First-principles data

* (11-20) Mg4HgCd4S9 surface (P3m1, No. 156): r²SCAN specific surface energy 0.52 J/m2
* (11-26) La4Ti3O12 surface (R-3, No. 148): r²SCAN specific surface energy 1.14 J/m2
* (010) Sc4S3 surface (Cmmm, No. 65): r²SCAN specific surface energy 0.78 J/m2
* NaBiS2 (R-3m), (10-17) surface: r²SCAN specific surface energy 0.38 J/m2
* (103) CaB2C2 surface (I4/mcm, No. 140): r²SCAN specific surface energy 1.50 J/m2
* KAuH3 (Cmmm), (111) surface: r2SCAN+rVV10 specific surface energy 0.19 J/m2
* Zr (R-3m), (01-12) surface: r2SCAN+D4 specific surface energy 1.78 J/m2; vs experiment: Zr (α (hcp), P63/mmc): mean surface energy = 1.9 J/m²
* (10-14) Mg5SiAs2 surface (R-3m, No. 166): r²SCAN specific surface energy 0.59 J/m2
* (111) CdZr4N6 surface (C2/m, No. 12): GGA-PBEsol specific surface energy 1.35 J/m2
* (01-12) Gd2Mn2Ni5Cu3 surface (R3m, No. 160): r²SCAN specific surface energy 1.65 J/m2
* (001) FeNi2 surface (I4/mmm, No. 139): r²SCAN specific surface energy 2.39 J/m2
* (101) V4NiB4 surface (Immm, No. 71), spin-unpolarized: GGA-PBEsol specific surface energy 3.45 J/m2
* Cu11Zn3GeS15 (Cm), (001) surface: r²SCAN specific surface energy 0.52 J/m2
* Y2Cu3Zn14 (R-3m), (10-11) surface: r²SCAN specific surface energy 1.39 J/m2
* HfZrAu6 (Pmm2), (010) surface: r²SCAN specific surface energy 1.38 J/m2
* Zr2TaB6 (P6/mmm), (10-12) surface: r²SCAN specific surface energy 2.95 J/m2
* (121) HgGa2GeAs4 surface (I-4, No. 82): r²SCAN specific surface energy 0.55 J/m2
* Zr2BeSi2As2 (P-4m2), (102) surface: GGA-PBEsol specific surface energy 1.60 J/m2
* (211) Na8Li(CN2)3(N3)3 surface (Pm-3m, No. 221): r²SCAN (remark: may be polar) specific surface energy 0.52 J/m2
* (210) RbAu surface (Fm-3m, No. 225): r2SCAN+rVV10 specific surface energy 0.26 J/m2
* (112) CsBa2SiO4F surface (I4/mcm, No. 140): r²SCAN (remark: may be polar) specific surface energy 1.01 J/m2
* (0001) Ge4Te5 surface (P-3m1, No. 164): r²SCAN specific surface energy 0.05 J/m2
* (001) NiAl9 surface (P4/mmm, No. 123), spin-unpolarized: r²SCAN specific surface energy 1.07 J/m2
* (0001) TlInSe2 surface (R-3m, No. 166): r²SCAN specific surface energy 0.19 J/m2
* PbHfS3 (R3c), (11-20) surface: r2SCAN+rVV10 specific surface energy 0.74 J/m2
* (11-2) Cu5HgSn2Te4Se4 surface (P2, No. 3): r²SCAN specific surface energy 0.37 J/m2
* (211) B2 HfPt surface (Pm-3m, No. 221): r²SCAN (remark: perhaps lowered by a distortion) specific surface energy 1.37 J/m2
* Ta6O (C2/m), (010) surface: r²SCAN specific surface energy 2.32 J/m2
* (11-3) Fe2CoNi surface (P2/m, No. 10): r²SCAN specific surface energy 2.33 J/m2
* (0001) TlNdO3 surface (R-3, No. 148): r2SCAN+rVV10 specific surface energy 1.01 J/m2
* (11-1) BaSn3S4 surface (Pm, No. 6): r2SCAN+rVV10 specific surface energy 0.43 J/m2
* (100) Ba2SrAl6Si2O16 surface (C2, No. 5): r²SCAN specific surface energy 1.25 J/m2